DFT results

At the rev-vdW-DF2 level, tmeda adsorbed on Co/Si-terminated CoSi(100) (tmeda: tetramethylethylenediamine) shows a smallest bond length between N of the adsorbate and Co of the surface of 2.14 Å, a d_max(C-N) within the adsorbate of 1.51 Å and a C–C bond distance in the adsorbate of 1.53 Å.

According to r²SCAN, the vacancy-indium pair (V_O–In_Hf) in monoclinic hafnia (charge +1, on the O site with 3 Hf at 2.04 to 2.14 Å) (remark: such values missed their lab check) has an initial-state ΔBE(O 1s) vs. defect-free crystal (single atom at r = 2.1 Å from defect center) of 0.47 eV, an initial-state ΔBE(O 1s) vs. defect-free crystal (single atom at r = 2.2 Å from defect center) of 0.09 eV, an initial-state ΔBE(O 1s) vs. defect-free crystal (single atom at r = 2.3 Å from defect center) of 0.23 eV, an initial-state ΔBE(O 1s) vs. defect-free crystal (single atom at r = 2.4 Å from defect center) of 0.11 eV, an initial-state ΔBE(O 1s) vs. defect-free crystal (single atom at r = 2.9 Å from defect center) of 0.46 eV and an initial-state O 1s core-level binding energy shift relative to pristine bulk for an atom 3.1 Å from the defect center (3rd highest value among 3 inequivalent site types at that distance) of 0.01 eV.

At the rev-vdW-DF2//r2SCAN+rVV10 level, the reaction Ga* + 3 F* + 2 SiI4(g) → Ga vacancy + GaFI2(g) + 2 SiFI3(g) at a top Ga atom (originally bonded to 5 F) on fivefold site of GaF3(01-12) (2.01 nm² cell) (remark: r2SCAN+rVV10 missed its lab check on which materials etch) shows an overall reaction energy per removed atom of 1.54 eV.

According to transition-state theory on HSE06-D3(BJ)//r2SCAN+rVV10, the reaction [C2H5O]* + Ru(EtCp)2 → EtCp* + [C2H5O]Ru(EtCp) (Ru(EtCp)2 = bis(ethylcyclopentadienyl)ruthenium) at a full inhibitor layer of ethanol (bound by EtOH + OH* → C2H5O* + H2O; 4.7 per nm²) on OH-terminated amorphous Ta2O5 (4.7 OH nm⁻²) (1.27 nm² cell, gas at 10 Pa) (remark: not checked against measurements; from a constrained structure, not a true saddle; one patch of a glass that a learned potential made; the products lie above the transition state; the separated products may be too high; the slab has a lower form; with estimated vibrations) has a log10 of the net rate per site in s⁻¹ at 150 °C, for this reaction in the absence of competing ones of -29.4, a log10 of the net rate per site in s⁻¹ at 250 °C, for this reaction in the absence of competing ones of -24.2 and a log10 of the net rate per site in s⁻¹ at 350 °C, for this reaction in the absence of competing ones of -20.7.

At the r²SCAN level, a Zn atom (bonded to 4 O; 3.76 Å from the defect) at an O vacancy holding one H (charge -1; as H on metal; the missing O was bonded to 3 In and 1 Ga; nearest metals Ga at 2.0 Å, Ga at 2.2 Å, In at 2.3 Å, In at 2.3 Å and In at 2.9 Å) in amorphous-phase InGaZnO4 (remark: not checked against measurements; a learned potential made the glass; metals trap two of the electrons, and in HSE06 such forms are almost never as stable as charge +1; includes a lasting rearrangement of the glass; without the cell's charged background, about 0.2 eV higher per unit of positive charge; with the core hole its sign may differ) shows a Zn 1s binding energy shift without final-state effects, relative to the Zn average in the defect-free film of 0.34 eV and an initial-state Zn 1s core-level binding energy shift relative to the same atom in the defect-free structure of 0.13 eV.

According to rev-vdW-DF2, the surface step SiCl(ads) → Cl(ads) + Si(ads) on Mo3Si(110) with Si termination has a breaking Si-Cl bond distance at the TS of 2.30 Å, an imaginary frequency of the transition state (magnitude, rigid slab) of 51 cm-1, a net atomic Bader charges summed over the adsorbate in the transition state of -0.36 e and a zero-point vibrational energy correction to the forward reaction barrier of -0.02 eV.

According to RPBE//rev-vdW-DF2, the surface reaction AlH3F* → AlH2F* + H* on the Al-terminated γ-TiAl(110) surface (remark: a bond is so stretched that an adsorbate may be little more than its pieces) has a forward activation barrier from the adsorbed reactant of 0.30 eV.

According to r²SCAN, V migration by the vacancy mechanism in C54 TiSi2 (Fddd) (path: the lowest for long-range travel along one line, on Ti's site, paired with a vacancy of Ti) (remark: not checked against measurements) has a migration barrier of 4.15 eV.

At the r2SCAN+rVV10//rev-vdW-DF2 level, the reaction Ru(CF3C(O)CC(CF3)O)(hfac)* → Ru(hfac)* + CF3C(O)CC(CF3)O* on Ru(0001) (hfac: hexafluoroacetylacetonate) (remark: this method puts whole depositions too far uphill) shows a reaction energy with each species adsorbed separately of 0.21 eV.

According to HSE06, substitutional gold (Au_Si) in diamond cubic silicon (Fd-3m) (charge -1) (remark: rough, as its electronic state depends on the k-points; the force constants are rough) has an Au–Si stretching force constant for the 4 nearest Si neighbors of 6.9 eV/Å².

According to optB88-vdW//rev-vdW-DF2, CHOH(ads) → COH(ads) + H(ads) on the Pt(111) surface (remark: the same calculation in rev-vdW-DF2 missed its lab check) has a forward activation barrier from the adsorbed reactant of 0.60 eV.

According to rev-vdW-DF2, MoOBr2 on O-precovered Mo(110) (8.0 O/nm²) (1.12 nm² cell) has a shortest Mo(adsorbate)–Mo(surface) bond length of 2.55 Å, a smallest bond length between Br of the adsorbate and Mo of the surface of 2.72 Å, a smallest bond length between O of the adsorbate and Mo of the surface of 2.02 Å, a d_max(Mo-Br) within the adsorbate of 2.78 Å and a Mo–O bond distance in the adsorbate of 1.82 Å.